Calculations on a (100)-oriented surface of orthorhombic NiHfGe2 (Pmn21) (7.8 Å thick film) with r2SCAN yield a surface energy of 1.35 J/m².
Calculations on the (010) surface of CsNa2H2F (Immm) (11.5 Å film) with PET-MAD-S 1.6 (machine-learned potential) yield a surface energy of 0.29 J/m².
With BLYP, we obtain for the (110) surface of Y2IrNi (Fm-3m) (9.5 Å film) (remark: doubtful: it includes the strain energy of another functional's geometry) a surface energy of 1.03 J/m².
Calculations on a (100)-oriented surface of orthorhombic Ca2CdAsBi (Cmc21) (6.7 Å thick film) with HSE06 yield a surface energy of 0.72 J/m².
With EAM (force field), we obtain for a (010)-oriented surface of orthorhombic Al4CoTi (Amm2) (3.9 Å thick film) a surface energy of 1.21 J/m².
With EAM (force field), we obtain for a (100)-oriented surface of orthorhombic CuAg7 (Cmmm) (15.5 Å thick film) a surface energy of 1.05 J/m².
Calculations on the (001) surface of KAlS2 (C2/c) (7.6 Å film) with PBEsol yield a surface energy of 0.58 J/m².
Calculations on a (100)-oriented surface of orthorhombic Zn2MgSSe2 (Imm2) (9.9 Å thick film) with r2SCAN yield a surface energy of 0.47 J/m².
With r2SCAN+D3(BJ)-ATM, we obtain for a (111)-oriented surface of cubic Zn2Pd6B (Fm-3m) (4.6 Å thick film) a surface energy of 1.64 J/m².
With HSE06, we obtain for the (10-10) surface of LaScNi2Sn2 (P-3m1) (15.3 Å film) (remark: doubtful: it includes the strain energy of another functional's geometry) a surface energy of 1.64 J/m².
Calculations on a (010)-oriented surface of orthorhombic NiPd2Te2 (Ibam) (22.5 Å thick film) with BEEF-vdW (remark: doubtful: it includes the strain energy of another functional's geometry) yield a surface energy of 0.21 J/m².
Calculations on a (10-10)-oriented surface of hexagonal RhSc6As2 (P-62m) (19.0 Å thick film) with rev-vdW-DF2 (remark: doubtful: it includes the strain energy of another functional's geometry) yield a surface energy of 1.11 J/m².
With PET-MAD-S 1.6 (machine-learned potential), we obtain for a (311)-oriented surface of cubic Ag3Pt (Pm-3m) (3.6 Å thick film) a surface energy of 1.30 J/m².
With SevenNet-l3i5 (machine-learned potential), we obtain for a (100)-oriented surface of orthorhombic TaYO4 (Pmn21) (10.6 Å thick film) (remark: doubtful: the cells may differ in a second way, such as a distortion that only some of them made, so their differences needn't come from the stated change) a surface energy of 0.66 J/m².
Calculations on a (110)-oriented surface of cubic BiAgSrBa (F-43m) (5.7 Å thick film) with GAM (remark: doubtful: it includes the strain energy of another functional's geometry) yield a surface energy of 0.38 J/m².
With vdW-DF3-opt2, we obtain for a (010)-oriented surface of orthorhombic BiInTe (Pnma) (4.4 Å thick film) (remark: doubtful: it includes the strain energy of another functional's geometry) a surface energy of 0.43 J/m².